Computed values

## HgSb2Se2Cl2 in C2/m
PET-OMAD-S+D3(BJ) (machine-learned potential) results
E$_{form}$: -0.44 eV per atom

## ZnSi in R-3m, no. 166, cell parameters taken from ZnAl
hybrid DFT (HSE06) results
density of states within about 0.2 eV of the Fermi energy: 0.315 states/eV per atom

## 4H-stannic sulfide
r²SCAN+D3(BJ) results
E$_{form}$: -0.58 eV per atom
measured: SnS2 (P-3m1): formation enthalpy = -153.6 kJ/mol (298 K)

## Ga$_3$P$_2$N in P3m1, no. 156
DFT (r2SCAN) results
lowest optical phonon frequency at Γ (imaginary shown as negative): 76.40 cm^-1

## LaLiSTe in R-3m, no. 166, +1.5% (10-10) biaxial strain
HSE12s results
V/N: 28.1 Å³/atom

## BSe in R-3m
PET-OMAD-S+D3(BJ) (machine-learned potential) results
lowest optical phonon frequency at Γ (imaginary shown as negative): 122.1 cm^-1

## Ba$_2$CoAgC in P4/mmm, no. 123, at 6 GPa
DFT (r2SCAN) results
remark: without LO-TO splitting
highest phonon wavenumber at q = 0 (without LO–TO splitting): 749 cm^-1

## Zr$_3$Ru in Immm, no. 71
WC results
density of states within about 0.2 eV of the Fermi energy: 1.021 states/eV per atom
average v$_F$: 3.229 10⁵ m/s